HSE06 predicts that tetragonal LaIr2B2C in I4/mmm has a softest optical mode frequency at q = 0 (negative if unstable) of 103.8 cm-1.
PET-MAD-S 1.6 (machine-learned potential) predicts that monoclinic Sc5Ir in C2/m has a softest optical mode frequency at q = 0 (negative if unstable) of 95.47 cm-1.
GGA-PBEsol predicts that triclinic sodium disulfide in P-1 has a softest optical mode frequency at q = 0 (negative if unstable) of 108.6 cm-1, a mean high-frequency relative permittivity of 3.985 and a direction-averaged n(0) of 1.996.
GGA-PBEsol gives tetragonal LaMg2Zn2 in I4/mmm a softest optical mode frequency at q = 0 (negative if unstable) of 95.30 cm-1.